Simulation summary

According to DFT-r2SCAN, CaPtGa2 (Cmcm, no. 63) has a plasma frequency of 5.25 eV, a rms Fermi velocity of 7.09 ×10⁵ m/s, a resistivity times mean free path of 13.3 ×10⁻¹⁶ Ω m², a lowest plasma frequency of 4.21 eV, a highest plasma frequency of 5.84 eV and a resistivity times mean free path along best axis of 10.8 ×10⁻¹⁶ Ω m².

According to DFT-r2SCAN, Sc5HfIn4 (P4/mmm, no. 123) has a plasma frequency of 2.98 eV, a rms Fermi velocity of 3.79 ×10⁵ m/s, a resistivity times mean free path of 25.6 ×10⁻¹⁶ Ω m², a lowest plasma frequency of 0.94 eV, a highest plasma frequency of 3.59 eV and a resistivity times mean free path along best axis of 17.7 ×10⁻¹⁶ Ω m².

At the r2SCAN+U level, Pu2O2Cl5 (Cmmm) shows a plasma frequency of 1.98 eV, a rms Fermi velocity of 9.13 ×10⁵ m/s, a resistivity times mean free path of 114 ×10⁻¹⁶ Ω m², a lowest plasma frequency of 0.06 eV, a highest plasma frequency of 3.43 eV and a resistivity times mean free path along best axis of 38.1 ×10⁻¹⁶ Ω m².

According to DFT-r2SCAN, LaAu4Cd2 (I4/mmm, no. 139) has a plasma frequency of 5.01 eV, a rms Fermi velocity of 7.09 ×10⁵ m/s, a resistivity times mean free path of 15.0 ×10⁻¹⁶ Ω m², a lowest plasma frequency of 4.91 eV, a highest plasma frequency of 5.21 eV and a resistivity times mean free path along best axis of 14.1 ×10⁻¹⁶ Ω m².

According to DFT-r2SCAN, Ta3Ru4Zn (P4/mmm, no. 123) has a plasma frequency of 3.39 eV, a rms Fermi velocity of 3.63 ×10⁵ m/s, a resistivity times mean free path of 17.8 ×10⁻¹⁶ Ω m², a lowest plasma frequency of 3.21 eV, a highest plasma frequency of 3.47 eV and a resistivity times mean free path along best axis of 16.8 ×10⁻¹⁶ Ω m².

According to DFT-r2SCAN, ordered YTe0.25Se0.5S0.25 (P2/m, no. 10) has a plasma frequency of 3.23 eV, a rms Fermi velocity of 5.47 ×10⁵ m/s, a resistivity times mean free path of 27.7 ×10⁻¹⁶ Ω m², a lowest plasma frequency of 2.07 eV, a highest plasma frequency of 3.70 eV and a resistivity times mean free path along best axis of 21.6 ×10⁻¹⁶ Ω m².

At the DFT-r2SCAN level, Mg2Ti2Pt3 (R3m, no. 160) shows a plasma frequency of 0.33 eV, a rms Fermi velocity of 2.03 ×10⁵ m/s, a resistivity times mean free path of 963 ×10⁻¹⁶ Ω m², a lowest plasma frequency of 0.31 eV, a highest plasma frequency of 0.37 eV and a resistivity times mean free path along best axis of 828 ×10⁻¹⁶ Ω m².

At the DFT-r2SCAN level, La6CoRh2Ir (R3, no. 146) shows a plasma frequency of 2.46 eV, a rms Fermi velocity of 3.75 ×10⁵ m/s, a resistivity times mean free path of 32.4 ×10⁻¹⁶ Ω m², a lowest plasma frequency of 2.34 eV, a highest plasma frequency of 2.70 eV and a resistivity times mean free path along best axis of 27.0 ×10⁻¹⁶ Ω m².

According to DFT-r2SCAN, V12MnSi3 (Pmmm, no. 47) has a plasma frequency of 2.24 eV, a rms Fermi velocity of 1.71 ×10⁵ m/s, a resistivity times mean free path of 18.4 ×10⁻¹⁶ Ω m², a lowest plasma frequency of 2.18 eV, a highest plasma frequency of 2.28 eV and a resistivity times mean free path along best axis of 17.9 ×10⁻¹⁶ Ω m².

At the r2SCAN+rVV10 level, Bi3Te2Se (P-3m1, no. 164) shows a plasma frequency of 0.54 eV, a rms Fermi velocity of 3.07 ×10⁵ m/s, a resistivity times mean free path of 592 ×10⁻¹⁶ Ω m², a lowest plasma frequency of 0.32 eV, a highest plasma frequency of 0.62 eV and a resistivity times mean free path along best axis of 454 ×10⁻¹⁶ Ω m².

According to r2SCAN+rVV10, Ti3VS8 (R-3m) has a plasma frequency of 1.56 eV, a rms Fermi velocity of 2.34 ×10⁵ m/s, a resistivity times mean free path of 51.2 ×10⁻¹⁶ Ω m², a lowest plasma frequency of 0.14 eV, a highest plasma frequency of 1.91 eV and a resistivity times mean free path along best axis of 34.3 ×10⁻¹⁶ Ω m².

According to DFT-r2SCAN, Sr3Pt2Si4 (C2/m, no. 12) has a plasma frequency of 3.84 eV, a rms Fermi velocity of 7.17 ×10⁵ m/s, a resistivity times mean free path of 26.1 ×10⁻¹⁶ Ω m², a lowest plasma frequency of 0.89 eV, a highest plasma frequency of 5.49 eV and a resistivity times mean free path along best axis of 13.3 ×10⁻¹⁶ Ω m².

According to DFT-r2SCAN, ScPdSi2 (Cmcm) has a plasma frequency of 4.34 eV, a rms Fermi velocity of 6.11 ×10⁵ m/s, a resistivity times mean free path of 16.8 ×10⁻¹⁶ Ω m², a lowest plasma frequency of 2.68 eV, a highest plasma frequency of 5.14 eV and a resistivity times mean free path along best axis of 12.0 ×10⁻¹⁶ Ω m².

At the DFT-r2SCAN level, CoFeSe4 (P21/c) shows a plasma frequency of 1.32 eV, a rms Fermi velocity of 1.97 ×10⁵ m/s, a resistivity times mean free path of 61.2 ×10⁻¹⁶ Ω m², a lowest plasma frequency of 0.97 eV, a highest plasma frequency of 1.52 eV and a resistivity times mean free path along best axis of 47.9 ×10⁻¹⁶ Ω m².

According to DFT-r2SCAN, LaPd2ZnAl (P4/nmm, no. 129) has a plasma frequency of 4.58 eV, a rms Fermi velocity of 5.28 ×10⁵ m/s, a resistivity times mean free path of 13.1 ×10⁻¹⁶ Ω m², a lowest plasma frequency of 3.56 eV, a highest plasma frequency of 5.02 eV and a resistivity times mean free path along best axis of 10.7 ×10⁻¹⁶ Ω m².

According to DFT-r2SCAN, PdPt12Cu3 (P4/mmm, no. 123) has a plasma frequency of 5.61 eV, a rms Fermi velocity of 4.50 ×10⁵ m/s, a resistivity times mean free path of 7.87 ×10⁻¹⁶ Ω m², a lowest plasma frequency of 5.41 eV, a highest plasma frequency of 5.70 eV and a resistivity times mean free path along best axis of 7.62 ×10⁻¹⁶ Ω m².

According to DFT-r2SCAN, Zr7Zn (P4/mmm) has a plasma frequency of 3.24 eV, a rms Fermi velocity of 2.86 ×10⁵ m/s, a resistivity times mean free path of 14.4 ×10⁻¹⁶ Ω m², a lowest plasma frequency of 2.90 eV, a highest plasma frequency of 3.39 eV and a resistivity times mean free path along best axis of 13.2 ×10⁻¹⁶ Ω m².

At the r2SCAN+rVV10 level, La5Sn2P2 (Cmce, no. 64) shows a plasma frequency of 1.73 eV, a rms Fermi velocity of 2.13 ×10⁵ m/s, a resistivity times mean free path of 36.9 ×10⁻¹⁶ Ω m², a lowest plasma frequency of 1.51 eV, a highest plasma frequency of 1.89 eV and a resistivity times mean free path along best axis of 31.3 ×10⁻¹⁶ Ω m².

At the DFT-r2SCAN level, K2SrAcO4 (P2/m) shows a plasma frequency of 0.61 eV, a rms Fermi velocity of 0.81 ×10⁵ m/s, a resistivity times mean free path of 118 ×10⁻¹⁶ Ω m², a lowest plasma frequency of 0.42 eV, a highest plasma frequency of 0.74 eV and a resistivity times mean free path along best axis of 85.7 ×10⁻¹⁶ Ω m².

According to DFT-r2SCAN, Y2PSe (Pmmn) has a plasma frequency of 4.08 eV, a rms Fermi velocity of 7.31 ×10⁵ m/s, a resistivity times mean free path of 22.6 ×10⁻¹⁶ Ω m², a lowest plasma frequency of 2.83 eV, a highest plasma frequency of 5.09 eV and a resistivity times mean free path along best axis of 15.5 ×10⁻¹⁶ Ω m².

According to DFT-r2SCAN, LaRhZn (C2/m, no. 12) has a plasma frequency of 4.15 eV, a rms Fermi velocity of 4.97 ×10⁵ m/s, a resistivity times mean free path of 15.1 ×10⁻¹⁶ Ω m², a lowest plasma frequency of 3.55 eV, a highest plasma frequency of 4.91 eV and a resistivity times mean free path along best axis of 11.2 ×10⁻¹⁶ Ω m².

According to DFT-r2SCAN, Ba4AlGe3 (Pmm2, no. 25) has a plasma frequency of 1.69 eV, a rms Fermi velocity of 3.72 ×10⁵ m/s, a resistivity times mean free path of 74.2 ×10⁻¹⁶ Ω m², a lowest plasma frequency of 0.43 eV, a highest plasma frequency of 2.31 eV and a resistivity times mean free path along best axis of 44.6 ×10⁻¹⁶ Ω m².

According to DFT-r2SCAN, Ba4Bi3O10 (I4/mmm, no. 139) has a plasma frequency of 3.00 eV, a rms Fermi velocity of 6.26 ×10⁵ m/s, a resistivity times mean free path of 37.6 ×10⁻¹⁶ Ω m², a lowest plasma frequency of 0.11 eV, a highest plasma frequency of 3.67 eV and a resistivity times mean free path along best axis of 25.1 ×10⁻¹⁶ Ω m².

According to r2SCAN+rVV10, Th2RuSe (R-3m, no. 166) has a plasma frequency of 2.69 eV, a rms Fermi velocity of 5.35 ×10⁵ m/s, a resistivity times mean free path of 38.2 ×10⁻¹⁶ Ω m², a lowest plasma frequency of 1.24 eV, a highest plasma frequency of 3.17 eV and a resistivity times mean free path along best axis of 27.9 ×10⁻¹⁶ Ω m².